antiperovskite Sr3SnO (Pm-3m), Si substituting for Sn, 1 in 7 by r²SCAN => unit-cell parameter a 5.131 Å, average bond length at the dopant site (12 nearest neighbors) 3.596 Å, per-atom volume change ΔV/V0 -0.897 %
TaMo2B2 (P4/mbm), Al substituting for B, 1 in 12 by SG4 => D(E) averaged from about 0.4 eV below to about 0.4 eV above EF 0.438 states/eV per atom
trigonal Al5Ag (P3m1), Au_{Ag} center (site 2 of 2), 1 out of 8 by r²SCAN => unit-cell parameter a 2.861 Å, length of lattice vector c 27.41 Å, average bond length at the dopant site (12 nearest neighbors) 2.826 Å, per-atom volume change ΔV/V0 0.015 %
Zr2N2Se (P63/mmc), (10-11) surface, 9.2 Å film by HSE => E_vac − E_VBM 6.2 eV
tetragonal TaCaGe (P4/nmm) by PET-OMat-S (machine-learned potential) (remark: without LO-TO splitting) => maximum zone-center phonon frequency (no LO-TO splitting) 209 1/cm
tetragonal Mo2MgCaO8 (P422) by GGA-PBEsol => average volume per atom 12 Å³/atom
rhombohedral Bi2S3(0001) surface (R-3c), 6.2 Å thick film by r²SCAN => specific surface energy 0.3 J/m^2
Ti3MoC3 (Cmcm), (001) surface, 8.6 Å film by r²SCAN => D(E) averaged from about 0.2 eV below to about 0.2 eV above EF 0.242 states/eV per atom